We ran hybrid DFT (HSE06) on a neutral Ga vacancy in CaYIr2Ga (C2) (35-atom cell, from the pure elements) (remark: doubtful: it includes the strain energy of another functional's geometry) and found that its formation energy E_f is 2.92 eV.

When a neutral Al vacancy (V_Al) (site 9 of 9) in InAl9Sb10 (P1) (40-site supercell, all Δμ = 0 relative to the elemental phases) is calculated with DFT (LDA) (remark: doubtful: it includes the strain energy of another functional's geometry), the formation energy E_f is 2.66 eV.

We ran PBEsol+DMFT on K3MnH5 (I4/mcm) (remark: not the ground state) and found that its max. long-lived d moment (PM state) is 4.694 μ_B and its largest unscreened (instantaneous) d-shell local moment is 4.728 μ_B.

When In2GaAl3Sb6 (P-4m2) is calculated with DFT (PBEsol), the theoretical width of the largest electronic gap close to EF is 0.456 eV and the theoretical energy separation between the highest filled and lowest empty states is 0.456 eV.

We ran SevenNet-0 (machine-learned potential) on the (010) facet of Ba2SrTaO6 (C2/m) (film thickness 12.1 Å) and found that its surface energy γ is 0.75 J/m2.

We ran hybrid DFT (HSE06) on Bi substituting for Ge (9-fold site) in Ta4Pt5Ge5 (P1) (1 in 10) (remark: doubtful: it includes the strain energy of another functional's geometry) and found that its substitution energy E_sub is 2.16 eV.

When the (010) facet of Cs2TiF4Cl2 (C2/m) (film thickness 6.9 Å) is calculated with DFT (LDA) (remark: doubtful: it includes the strain energy of another functional's geometry), the surface energy γ is 0.19 J/m2.

When MgHgTe2 (I-42d) is calculated with hybrid DFT (HSE06), the theoretical width of the largest electronic gap close to EF is 1.592 eV and the theoretical energy separation between the highest filled and lowest empty states is 1.592 eV.

We ran optB88-vdW on S substituting for O (next to 1 Ge, 1 Hf and 1 Si) in HfGeSi2O8 (Cmm2) (1 in 16) (remark: doubtful: it includes the strain energy of another functional's geometry) and found that its substitution energy E_sub is 4.70 eV.

When ZrNbSn2S8 (Pm) is calculated with rev-vdW-DF2, the near-Fermi-level density of states (DOS, window half-width ≈ 0.4 eV) is 0.227 states/eV per atom.

When a Mn-on-Ni substitution (Mn_Ni) in ZrNi2Si2 (I4/mmm) (1-in-10 replacement) is calculated with DFT (r2SCAN), the a-axis lattice constant is 3.750 angstrom, the c-axis length is 9.664 angstrom, the mean dopant–neighbour distance over the 4 closest atoms is 2.257 angstrom and the change in cell volume per atom is 0.241 %.

When a neutral N antisite on the C site (N_C) in Zr4CuC2N (R-3m) (calculated in a cell of 32 atoms) is calculated with hybrid DFT (HSE06) (remark: doubtful: the cells may differ in a second way, such as a distortion that only some of them made, so their differences needn't come from the stated change), the near-Fermi-level density of states (DOS, window half-width ≈ 0.4 eV) is 0.367 states/eV per atom.

We ran MS-PBEl on a neutral Ir vacancy (V_Ir) in Ta7Ir (Pm-3) (calculated in a cell of 32 atoms) and found that its near-Fermi-level density of states (DOS, window half-width ≈ 0.4 eV) is 0.959 states/eV per atom.

We ran DFT (r2SCAN) on a (010) film of Pt2B (about 8 Å thick, with Pd for the outermost Pt) and found that its work function Φ is 4.42 eV.

When Mo3Si4 (I4/mmm) is calculated with DFT (LDA), the theoretical energy gap is 0.00 eV.

We ran HSE06+D3(BJ) on a Sb-on-S substitution (Sb_S) (site 4 of 4) in TaS4 (C2/c) (x_Sb = 3.12%) and found that its theoretical width of the largest electronic gap close to EF is 0.489 eV and its theoretical energy separation between the highest filled and lowest empty states is 0.000 eV.

When the (010) facet of SrPtCuAl5 (Imm2) (film thickness 18.2 Å) is calculated with DFT (PBEsol), the work function Φ is 3.92 eV.

When a neutral Pd antisite on the Te site (Pd_Te) in Pd2AuTe6 (P-31m) (27-site supercell, all Δμ = 0 relative to the elemental phases) is calculated with DFT (r2SCAN) (remark: doubtful: the cells may differ in a second way, such as a distortion that only some of them made, so their differences needn't come from the stated change), the formation energy E_f is -0.10 eV.

When a neutral Pd vacancy (V_Pd) (next to 2 Mg, 4 Mn and 6 Pd) in MgMn2Pd5 (I4/mmm) (calculated in a cell of 32 atoms) is calculated with DFT (r2SCAN), the near-Fermi-level density of states (DOS, window half-width ≈ 0.4 eV) is 0.319 states/eV per atom, the total magnetization of the cell is 0.065 μ_B and the maximum local spin moment is 4.241 μ_B.

We ran DFT (r2SCAN) on the (110) facet of K2NaRhF6 (Fm-3m) (film thickness 5.9 Å) and found that its surface energy γ is 0.50 J/m2.

When the (110) facet of Mg4Ga2N (I4_1/amd) (film thickness 6.0 Å) is calculated with HSE12, the theoretical energy gap is 0.00 eV.

When the (11-20) surface of Ti4N3 (R-3m) (5.9 Å film) is calculated with DFT (PBEsol), the work function Φ is 3.18 eV.

We ran hybrid DFT (HSE06) on Zn3Sn2SiO9 (C2) and found that its mean bond length at the Si site for 4-fold coordination is 1.646 angstrom and its mean bond length at the Sn site for 4-fold coordination is 1.946 angstrom.

We ran DFT (r2SCAN) on the (100) surface of CaY2As2 (P4/mbm) (11.6 Å film) and found that its work function Φ is 3.56 eV.

We ran BEEF-vdW on the (100) facet of LaSnSe (P4/nmm) (film thickness 8.4 Å) and found that its work function Φ is 4.24 eV.

When the (100) facet of Cs5HBr4 (I4/mmm) (film thickness 10.1 Å) is calculated with hybrid DFT (HSE06), the theoretical Eg^dir is 3.399 eV.

When the (100) facet of Mn5Co (Cmmm) (film thickness 3.5 Å) is calculated with PBEsol+DMFT, the theoretical energy gap is 0.00 eV.

We ran DFT (r2SCAN) on a Ca-on-Zn substitution (Ca_Zn) in rock-salt zinc monoxide (Fm-3m) (x_Ca = 12.5%) and found that its theoretical width of the largest electronic gap close to EF is 1.592 eV and its theoretical energy separation between the highest filled and lowest empty states is 1.592 eV. In experiments on undoped ZnO (hexagonal), the band gap is 3.44 eV (direct, at low temperature).

When the (100) surface of BeCdSe2 (Pna21) (13.5 Å film) is calculated with DFT (PBEsol), the E_vac − E_VBM is 5.86 eV.

We ran MS1 on a Pb-on-Cu substitution (Pb_Cu) in copper(I) chromite (Cmcm) (1-in-8 replacement) (remark: doubtful) and found that its total magnetization of the cell is 0.000 μ_B and its maximum local spin moment is 2.756 μ_B.

When ZrPt5Zn4 (P4/mmm) is calculated with DFT (r2SCAN), the atomic volume is 14.9 A^3/atom.

We ran DFT (LDA) on a neutral native Ni interstitial (Ni_i) in RuNi3Si8 (Fmmm) (calculated in a cell of 24 atoms) and found that its near-Fermi-level density of states (DOS, window half-width ≈ 0.4 eV) is 0.234 states/eV per atom.